Simulation summary

PW6B95-D3(BJ)//ωB97X-D3(BJ) run on bimolecular gas-phase exchange ZrF4 + TiCl4 → ZrClF3 + TiCl3F (remark: not checked against measurements) finished: reaction enthalpy at 298 K = 0.6 kJ/mol
PW6B95-D3(BJ)//ωB97X-D3(BJ) run on gas-phase insertion reaction of GeH2 with InCl3 giving In(GeH2Cl)Cl2 finished: reaction enthalpy at 298 K = -185.3 kJ/mol
CCSD(T)//ωB97X-D3(BJ) run on bimolecular gas-phase exchange TiH2I2 + BH3 → TiH3I + BH2I (remark: not checked against measurements) finished: reaction enthalpy at 298 K = 134.1 kJ/mol
CCSD(T)//ωB97X-D3(BJ) run on gas-phase formation of SiH2(NH2)2 and HCl from SiH2ClNH2 and NH3 by protonolysis finished: reaction enthalpy at 298 K = 41.6 kJ/mol
PW6B95-D3(BJ)//ωB97X-D3(BJ) run on gas-phase protonolysis of (EtCp)Rh(CO)2 by CH3OH, giving Rh(CH3O)(CO)2 and EtCpH, EtCpH: 1-ethylcyclopentadiene (remark: the same calculation in ωB97M-V missed its lab check on transition metals' reaction enthalpies) finished: reaction enthalpy at 298 K = 179.7 kJ/mol
ωB97M-V//ωB97X-D3(BJ) run on gas-phase ligand exchange Hf(N(CH3)2)3Cp + AlCl3 → Hf(N(CH3)2)3Cl + AlCpCl2 (remark: not checked against measurements) finished: reaction enthalpy at 298 K = 19.5 kJ/mol, Gibbs energy of reaction at 100 °C and 1 bar = 9.5 kJ/mol, Gibbs energy of reaction at 200 °C and 1 bar = 7.3 kJ/mol, Gibbs energy of reaction at 300 °C and 1 bar = 5.2 kJ/mol, Gibbs energy of reaction at 400 °C and 1 bar = 3.2 kJ/mol
CCSD(T)//ωB97X-D3(BJ) run on the gas-phase ligand exchange ReF6 + SiH(CH3)3 → ReHF5 + SiF(CH3)3 (remark: not checked against measurements; strong spin-orbit coupling is left out) finished: reaction enthalpy at 298 K = -81.0 kJ/mol
PBE0-D3(BJ)//ωB97X-D3(BJ) run on gas-phase protolysis Ni(acac)2 + HI → Ni(acac)I + Hacac, Hacac: acetylacetone (enol), acac: acetylacetonate (remark: the same calculation in ωB97M-V missed its lab check on transition metals' reaction enthalpies; a ground state's spin is unsure) finished: reaction enthalpy at 298 K = -0.3 kJ/mol
PW6B95-D3(BJ)//ωB97X-D3(BJ) run on vapor-phase conversion of Al(CH3)2Cl and CF3 into Al(CH2)(CH3)Cl and CHF3 by an abstraction mechanism finished: reaction enthalpy at 298 K = -23.3 kJ/mol
PBE0-D3(BJ)//ωB97X-D3(BJ) run on protolytic ligand substitution of In(CH3)3(g) with (CH3)3CNH2(g) that produces In((CH3)3CNH)(CH3)2(g) and releases CH4(g) finished: reaction enthalpy at 298 K = -43.9 kJ/mol
ωB97M-V//ωB97X-D3(BJ) run on gas-phase reaction (C5H5)Ta(CO)4 + CH3OH → Ta(CH3O)(CO)4 + C5H6 (remark: this method missed its lab check on transition metals' reaction enthalpies) finished: reaction enthalpy at 298 K = 115.7 kJ/mol, Gibbs energy of reaction at 100 °C and 1 bar = 110.8 kJ/mol, Gibbs energy of reaction at 200 °C and 1 bar = 109.6 kJ/mol, Gibbs energy of reaction at 300 °C and 1 bar = 108.5 kJ/mol, Gibbs energy of reaction at 400 °C and 1 bar = 107.5 kJ/mol
CCSD(T)//ωB97X-D3(BJ) run on the gas-phase protolysis TiCpCl3 + CH3OH → Ti(CH3O)Cl3 + CpH (remark: the same calculation in ωB97M-V missed its lab check on transition metals' reaction enthalpies) finished: reaction enthalpy at 298 K = 18.9 kJ/mol
ωB97M-V//ωB97X-D3(BJ) run on gas-phase protolysis PtH(CH3)(cod) + H2 → PtH2(cod) + CH4, cod: 1,5-cyclooctadiene (remark: this method missed its lab check on transition metals' reaction enthalpies) finished: reaction enthalpy at 298 K = -59.4 kJ/mol, Gibbs energy of reaction at 100 °C and 1 bar = -65.3 kJ/mol, Gibbs energy of reaction at 200 °C and 1 bar = -66.6 kJ/mol, Gibbs energy of reaction at 300 °C and 1 bar = -67.5 kJ/mol, Gibbs energy of reaction at 400 °C and 1 bar = -68.2 kJ/mol
ωB97M(2)//PBE0-D3(BJ) run on the gas-phase reaction CH3C(CH3)NCHCH2 → CH3C(CH3)N + CH2CH (remark: not checked against measurements) finished: reaction enthalpy at 298 K = 371.6 kJ/mol
PBE0-D3(BJ)//ωB97X-D3(BJ) run on vapor-phase conversion of MoCl4 and GeH3 into MoCl3 and GeH3Cl by an abstraction mechanism (remark: the same calculation in ωB97M-V missed its lab check on transition metals' reaction enthalpies) finished: reaction enthalpy at 298 K = -70.6 kJ/mol
r²SCAN-D4//ωB97X-D3(BJ) run on gas-phase ligand exchange Ta(N(CH3)2)5 + SiH2Cl2 → TaH(N(CH3)2)4 + SiHCl2N(CH3)2 (remark: not checked against measurements) finished: reaction enthalpy at 298 K = -8.7 kJ/mol
ωB97M-V//ωB97X-D3(BJ) run on gas-phase formation of HfH2Cl2 and HCl from HfHCl3 and H2 by protonolysis (remark: this method missed its lab check on transition metals' reaction enthalpies) finished: reaction enthalpy at 298 K = 195.7 kJ/mol, Gibbs energy of reaction at 100 °C and 1 bar = 184.6 kJ/mol, Gibbs energy of reaction at 200 °C and 1 bar = 181.5 kJ/mol, Gibbs energy of reaction at 300 °C and 1 bar = 178.5 kJ/mol, Gibbs energy of reaction at 400 °C and 1 bar = 175.5 kJ/mol
ωB97M-V//ωB97X-D3(BJ) run on bimolecular gas-phase exchange Sn(C2H5)2(CH3)2 + Zn(C2H5)2 → Sn(C2H5)3(CH3) + Zn(C2H5)(CH3) (remark: not checked against measurements) finished: reaction enthalpy at 298 K = -9.2 kJ/mol, Gibbs energy of reaction at 100 °C and 1 bar = -7.9 kJ/mol, Gibbs energy of reaction at 200 °C and 1 bar = -7.5 kJ/mol, Gibbs energy of reaction at 300 °C and 1 bar = -7.0 kJ/mol, Gibbs energy of reaction at 400 °C and 1 bar = -6.6 kJ/mol
PW6B95-D3(BJ)//ωB97X-D3(BJ) run on gas-phase formation of SiF2(OCH3)2 and HF from SiF3OCH3 and CH3OH by protonolysis finished: reaction enthalpy at 298 K = 31.2 kJ/mol
CCSD(T)//ωB97X-D3(BJ) run on bimolecular gas-phase exchange SiH2I2 + SiH(CH3)3 → SiH3I + SiI(CH3)3 (remark: not checked against measurements) finished: reaction enthalpy at 298 K = -23.9 kJ/mol
PBE0-D3(BJ)//ωB97X-D3(BJ) run on bimolecular gas-phase exchange GeCl2(CH3)2 + Al(CH3)3 → GeCl(CH3)3 + Al(CH3)2Cl (remark: not checked against measurements) finished: reaction enthalpy at 298 K = -82.2 kJ/mol
r²SCAN-D4//ωB97X-D3(BJ) run on gas-phase insertion reaction of SiF2 with YCl3 giving Y(SiClF2)Cl2 (remark: the same calculation in ωB97M-V missed its lab check on transition metals' reaction enthalpies; the bond is only partly broken in the product) finished: reaction enthalpy at 298 K = -87.8 kJ/mol
PW6B95-D3(BJ)//ωB97X-D3(BJ) run on gas-phase ligand exchange Ru(dmpd)2 + AlCl3 → Ru(dmpd)Cl + Al(dmpd)Cl2, dmpd: 2,4-dimethylpentadienyl (remark: not checked against measurements) finished: reaction enthalpy at 298 K = 127.1 kJ/mol
r²SCAN+rVV10//PBE0-D3(BJ) run on gas-phase reaction CHCCHCCO → CHCCCCO + H finished: reaction enthalpy at 298 K = 310.7 kJ/mol